The reaction Si-C + H2 → Si-H + H-C of one molecule with one Si-C bond in amorphous Si-O-C network in which 9% of the atoms are C and none are H (model stoichiometry Si$_{42}$C$_{10}$O$_{64}$) (at one 1.89 Å bond picked as typical, with the attacked Si bonded to 3 O and 1 C, and the leaving C to 4 Si at angles of 107°, 114° and 117° to the bond, with the molecule beside it, before it reacts) was studied in r2SCAN+rVV10 (remark: the glass is a bond-switching model), where its distance from the attacked Si to the leaving C equals 1.89 Å, its distance from the attacked Si to the molecule's attacking H equals 3.76 Å, its distance from the molecule's attacking H to the transferred H equals 0.75 Å and its distance from the leaving C to the transferred H equals 4.32 Å. Within r2SCAN+rVV10, the reaction Si-CH3 + NH3 → Si-NH2 + CH4 of one molecule with one Si-CH3 bond in amorphous carbon-doped silicon oxide (SiCOH) with a methyl/Si molar ratio of one third (represented by Si$_{30}$C$_{10}$O$_{55}$H$_{30}$) (reactant complex at a single typical site: bond length 1.83 Å, Si under attack with 3 O and 1 C neighbors, departing C with 3 H and 1 Si neighbors at 110°, 111° and 111° to the bond) (remark: the glass is a bond-switching model) is found to have a distance from the attacked Si to the leaving C of 1.83 Å, a distance from the attacked Si to the molecule's N of 4.33 Å, a distance from the molecule's N to the transferred H of 1.02 Å and a distance from the leaving C to the transferred H of 4.63 Å. Within r2SCAN+rVV10, the reaction Si-CH3 + H2 → Si-H + CH4 of one molecule with one Si-CH3 bond in Si$_{22}$C$_{22}$O$_{33}$H$_{66}$ model of organosilicate glass (SiCOH) with a methyl-to-silicon ratio of 1 (reactant complex at a single typical site: bond length 1.85 Å, Si under attack with 3 O and 1 C neighbors, departing C with 3 H and 1 Si neighbors at 110°, 111° and 112° to the bond) (remark: the glass is a bond-switching model) is found to have a distance from the attacked Si to the leaving C of 1.85 Å, a distance from the attacked Si to the molecule's attacking H of 3.67 Å, a distance from the molecule's attacking H to the transferred H of 0.74 Å and a distance from the leaving C to the transferred H of 5.20 Å. Within r2SCAN+rVV10, the reaction Si-C + H2O → Si-OH + H-C of one molecule with one Si-C bond in amorphous hydrogenated silicon carbonitride (a-SiCN:H) containing 39 at.% hydrogen (Si$_{36}$N$_{22}$C$_{28}$H$_{54}$ model) (at one 1.91 Å bond picked for a low transition state, with the attacked Si bonded to 1 N and 3 C, and the leaving C to 4 Si at angles of 99°, 102° and 108° to the bond, with the molecule beside it, before it reacts) (remark: the glass is a bond-switching model) is found to have a distance from the attacked Si to the leaving C of 1.91 Å, a distance from the attacked Si to the molecule's O of 3.94 Å, a distance from the molecule's O to the transferred H of 0.97 Å and a distance from the leaving C to the transferred H of 3.61 Å.